Computed values

[r²SCAN+rVV10] CsK2AgBr4 (Cmcm): formation energy = -1.6 eV atom⁻¹
[DFT (r2SCAN)] Ag1 Co1 Zn2 (P4/mmm): formation energy = 0.0 eV atom⁻¹
[r²SCAN+rVV10] As1 Te2 Tl1 (R3m): formation energy = -0.1 eV atom⁻¹
[r²SCAN+rVV10] Cl5 Pu2 (C2/c): formation energy = -2.5 eV atom⁻¹
[r²SCAN+rVV10] Al1 Cl5 (Cm): formation energy = -1.2 eV atom⁻¹
[DFT (r2SCAN)] Co1 Cu1 Ga1 La2 (P21/m): formation energy = -0.3 eV atom⁻¹
[r²SCAN+rVV10] Bi2 H1 Li1 Sr3 (Pnma): formation energy = -1.0 eV atom⁻¹
[DFT (r2SCAN)] CaMg3In9 (C2/m): formation energy = -0.1 eV atom⁻¹
[DFT (r2SCAN)] C1 Ga1 Mn1 Mo1 (P63mc): formation energy = -0.1 eV atom⁻¹
[r²SCAN+U] Ba1 Mn2 O8 P2 (C2): formation energy = -2.7 eV atom⁻¹
[DFT (r2SCAN)] In3 La1 Ni1 (Pnma): formation energy = -0.5 eV atom⁻¹
[DFT (r2SCAN)] Ca1 O6 Rh2 (P-31m): formation energy = -1.3 eV atom⁻¹
[r²SCAN+rVV10] Ba1 Br4 Pu1 (C2/c): formation energy = -2.2 eV atom⁻¹
[r²SCAN+rVV10] Ag2 Ba1 Se2 (I41/amd): formation energy = -1.0 eV atom⁻¹
[DFT (r2SCAN)] Ga2 Pt1 Rh1 Sr1 (I-4m2): formation energy = -0.8 eV atom⁻¹
[DFT (r2SCAN)] Na3 S8 Tm3 Zr1 (R-3m): formation energy = -2.1 eV atom⁻¹
[DFT (r2SCAN)] TiWB3 (Cmcm): formation energy = -0.8 eV atom⁻¹
[DFT (r2SCAN)] Mg4 Pd1 Sn3 (P4/mmm): formation energy = -0.2 eV atom⁻¹
[DFT (r2SCAN)] Ca6 Ga2 Ru1 (P-62m): formation energy = -0.2 eV atom⁻¹
[DFT (r2SCAN)] B2 Mg1 Rh5 Y2 (P4/mbm): formation energy = -0.8 eV atom⁻¹
[DFT (r2SCAN)] Al1 Ga3 La2 Rh4 (P-4m2): formation energy = -0.9 eV atom⁻¹
[DFT (r2SCAN)] Au1 Ir2 Sc4 (R-3m): formation energy = -0.9 eV atom⁻¹
[DFT (r2SCAN)] Al2 Cu1 Ni1 (Fm-3m): formation energy = -0.5 eV atom⁻¹
[DFT (r2SCAN)] Al4 Hf3 Zn2 (C2/m): formation energy = -0.4 eV atom⁻¹